Task: estimate the DFT-r2SCAN result for an In atom (with a share of the trapped electrons; neighbours O at 2.16, 2.26, 2.33, 2.40 and 2.42 Å; nearest metal Zn at 2.77 Å; 3.04 Å from the defect) at interstitial H (charge -1; as a hydroxyl; nearest metals Zn at 2.2 Å, In at 2.4 Å, In at 2.6 Å, Zn at 2.7 Å and Zn at 2.8 Å) in In-Ga-Zn oxide (amorphous, 2:1:3 metal atomic ratio) (remark: such values missed their lab check, which had only other elements; a learned potential made the glass; it may ionize in a larger cell; metals trap two of the electrons, and in HSE06 such forms are almost never as stable as charge +1).
Answer: C_Q(¹¹⁵In) -260 MHz and asymmetry ηQ of the quadrupole coupling tensor 0.32

Q: What does DFT-r2SCAN give for the Ti-Y pair (Ti_Hf–Y_Zr) in ordered Hf₀.₅Zr₀.₅O₂ (Pc) (polar orthorhombic phase, Hf and Zr in alternate (001) planes, charge -1) (remark: such values missed their lab check)?
A: The initial-state O 1s core-level binding-energy shift relative to the perfect crystal (single atom 3.1 Å from the defect center, lower value of the 2 inequivalent sites at that distance) is -0.43 eV, the O 1s BE(defective) − BE(pristine), initial state only, single atom, higher-valued of 2 kinds of site at 3.1 Å from the defect centre is -0.29 eV, the initial-state ΔBE(O 1s) vs. defect-free crystal (single atom at r = 3.3 Å from defect center) is -0.38 eV, the initial-state ΔBE(O 1s) vs. defect-free crystal (single atom at r = 3.5 Å from defect center) is -0.04 eV, the initial-state ΔBE(O 1s) vs. defect-free crystal (single atom at r = 3.7 Å from defect center) is -0.41 eV and the initial-state ΔBE(O 1s) vs. defect-free crystal (single atom at r = 3.8 Å from defect center) is -0.09 eV.

Q: What does RPBE//rev-vdW-DF2 give for the elementary step Al(CH₃)₂Cl* → Al(CH₃)₂* + Cl* on CoAl(110) (Al/Co termination, PF₃ precoverage 3.3 nm⁻²) (0.91 nm² cell) (remark: an adsorbate has partly split; the saddle is mainly another motion than the bond's breaking; the reactant is unbound in this method, so this means little; the top lies below the separated reactants or products)?
A: The activation energy from the adsorbed reactant is -0.06 eV.

Task: estimate the DFT-r2SCAN result for antipolar orthorhombic (Pbca) HfO2 with Y on 6.25% of the cation sites and H on 3.12% of the anion sites (stress-free, one quasi-random Hf30Y2O62H2 cell) (remark: not checked against measurements).
Answer: minimum pseudocubic lattice parameter 5.020 angstrom, intermediate pseudo-cubic cell parameter 5.083 angstrom and longest pseudocubic axis 5.239 angstrom

Q: What does DFT-r2SCAN give for a Ga dangling bond (backed by three N) near the interface of Al2SiO5 on GaN(0001) (0.9 Å into the GaN from interface 1, the Ga face, (0001), of GaN against Al2SiO5, total charge 0, reaction: among the atoms of Ga• + H2, a step that breaks H-H and forms Ga-H) (remark: one path at one site in one model; not checked against measurements)?
A: The IS energy referenced to the separated reactants, neutral dangling bond and gas-phase H₂ is 1.03 eV.

Q: What does rev-vdW-DF2//r²SCAN+rVV10 give for HBr-modified α-Al₂O₃(11̄02) (1.6 molecules/nm² adsorbed on the bare surface) (1.22 nm² cell)?
A: The modification-induced vacuum level shift, measured against the potential deep inside the slab is 0.92 eV.

Q: What does PBE0-D3(BJ)/SMD//B3LYP-D4 give for the oxidation of the Si-Si bond in the silicon cluster model SiH₂F-SiH₃ by aqueous H₂O₂/HCl (3 further explicit waters, etchant at 1 mol/L, its parts already together, one-step oxidation) (remark: this method missed its lab check; the change with temperature is unreliable)?
A: The log10 of the per-bond transition state theory rate in s⁻¹ at 80 °C with 1 M preformed etchant complex is -1.1.

Task: estimate the rev-vdW-DF2//r²SCAN+rVV10 result for the reaction Hf* + 4 F* + 2 Zn(C2H5)2(g) → Hf vacancy + HfF2(C2H5)2(g) + 2 ZnF(C2H5)(g) at a top Hf atom (originally bonded to 6 F) on (1̄11) surface of HfF₄ (1.78 nm² cell) (remark: r2SCAN+rVV10 missed its lab check on which materials etch).
Answer: ΔE_overall per atom removed 4.53 eV

Task: estimate the DFT-HSE06 result for the F-Hf pair (F_O–Hf_La) in A-type La₂O₃ (charge -1, spin 1/2, on the O site with 6 La at a mean 2.73 Å, about C1 symmetry, nucleus: La with 7 O at 2.39 to 2.99 Å, 3.75 Å from the atom with the most spin) (remark: the cell is far too small for this state; the isotropic part lacks core polarization).
Answer: smallest-magnitude principal value of the ¹³⁹La hyperfine tensor 12.9 MHz, intermediate-magnitude principal value of the ¹³⁹La hyperfine tensor 13.2 MHz and eigenvalue of the ¹³⁹La hyperfine interaction tensor with the largest absolute value 40.5 MHz

Task: estimate the ωB97X-D3(BJ) result for the transition state of the gas-phase ligand exchange Ir(acac)(cod) + Al(CH3)3 → Ir(CH3)(cod) + Al(acac)(CH3)2 (singlet path, step 2 of 2; acac: acetylacetonate, cod: 1,5-cyclooctadiene).
Answer: aluminum–oxygen distance for the bond that the reaction forms 1.88 angstrom and Mayer bond order of the Al–O bond formed in the reaction 0.77

Q: What does rev-vdW-DF2 give for the reaction N2H4* → NH2NH* + H* on Ir(211) precovered with 1.6 acac per nm² (1.82 nm² cell, acac: acetylacetonate) (remark: this method missed its lab check on clean surfaces' barriers; the layer rearranges into a higher form than its reference, and a lower one may exist; the layer has a lower arrangement that the search missed; the layer rearranges into a lower form than its reference; the search may have missed a lower arrangement of the layer)?
A: The activation energy from the adsorbed reactant is 0.78 eV and the reverse Ea relative to isolated adsorbed products is 1.08 eV.

Q: What does DFT-PBEsol give for diffusion of Zn-site Sn via Zn vacancies in zincblende ZnS (F4̄3m) (path: the lowest for long-range travel, charge 0) (remark: a rival form or path lies close; not checked against measurements)?
A: The ΔP_min, lowest principal value of the transition-state elastic dipole tensor less the orientational average of the ground-state one (P > 0 for expansion) is -1.5 eV, the middle eigenvalue of ΔP = P_saddle − ⟨P_ground state⟩, with ⟨ ⟩ the average over orientations (positive for lattice expansion) is 2.7 eV and the highest principal value of the activation elastic dipole tensor (saddle point minus orientation-averaged ground state, positive for expansion) is 4.3 eV.

Q: What does PBEsol ΔSCF on r²SCAN+rVV10 geometries give for a surface Hf atom (bonded to 4 O and 2 F, and to Cl of the adsorbate; 1.1 Å below the adsorbate-free surface's top heavy atom) beside intact adsorbed TiCl4 on fluorinated monoclinic HfO2(001), with 7.6 bridging F per nm² (coverage 0.95 per nm²) (remark: its lab check passed, but had no case like this; one of several forms of this termination; the surface is metastable, as it has a lower form; less sure for a transition metal in a compound)?
A: The hafnium 4f7/2 core-electron binding energy shift (ΔCEBE) from the same level in the substrate is 0.45 eV.

Task: estimate the DFT-r2SCAN result for an O atom (bonded to 4 Zn; 3.81 Å from the defect) at an O vacancy holding two H (charge +2; as one H on metal and a hydroxyl; the missing O was bonded to 4 Zn; nearest metals Zn at 1.8 Å, Zn at 1.9 Å, Zn at 2.1 Å, Zn at 2.4 Å and Zn at 3.4 Å) in Ga-Zn-O in the amorphous phase (Ga:Zn at. ratio 1:2) (remark: such values missed their lab check; a learned potential made the glass).
Answer: nuclear quadrupole coupling constant C_Q of ¹⁷O -1.24 MHz and asymmetry ηQ of the quadrupole coupling tensor 0.70

Task: estimate the rev-vdW-DF2 result for the transition state for diffusion of O into the Ti(0001) surface (1.9 O atoms/nm², between its most stable site on the surface and that up to 2.15 Å deep) (remark: magnetic, but relaxed without spin).
Answer: maximum relaxation distance of any host atom 0.53 angstrom and E_strain(host) 0.62 eV

Q: What does DFT-r2SCAN give for a Ga atom (neighbours O at 1.93, 1.94, 1.98 and 1.99 Å; H at 1.58 Å; nearest metal Ga at 2.85 Å; 1.58 Å from the defect) at interstitial H (charge -1; as H on metal; nearest metals Ga at 1.6 Å, Ga at 2.1 Å, In at 2.9 Å, Ga at 3.0 Å and Ga at 3.0 Å) in In-Ga-O in the amorphous phase (In:Ga at. ratio 1:5) (remark: not checked against measurements; a learned potential made the glass; usually not the lowest form at this charge; without the cell's charged background, about 0.2 eV higher per unit of positive charge; with the core hole its sign may differ)?
A: The initial-state contribution to the Ga 1s binding energy shift from the average over Ga atoms in the defect-free film is -0.41 eV and the initial-state chemical shift of the Ga 1s XPS binding energy from the same atom's defect-free value is -0.21 eV.